Compound  System  Method  Remark  Interlayer relaxation between cation layers 1 and 2 relative to the bulk (numbered from the positive polar surface) [%]  Interlayer relaxation between cation layers 2 and 3 relative to the bulk (numbered from the positive polar surface) [%]  Interlayer relaxation between cation layers 3 and 4 relative to the bulk (numbered from the positive polar surface) [%]  Interlayer relaxation between cation layers 4 and 5 relative to the bulk (numbered from the positive polar surface) [%]  Interlayer relaxation between cation layers 5 and 6 relative to the bulk (numbered from the positive polar surface) [%]  Interlayer relaxation between cation layers 6 and 7 relative to the bulk (numbered from the positive polar surface) [%]
Pca2_1 Hf0.5Zr0.5O2 (011) slab in vacuum (8 cation layers)  polar axis [001], Hf planes alternating with Zr planes, NH-for-O substitution at a coverage of 3 per 37 Å² on each surface  r2SCAN+rVV10  not checked against measurements; it may have no barrier to the lower form; only metastable  -15.4  4.8  5.0  -1.2  -2.1  5.6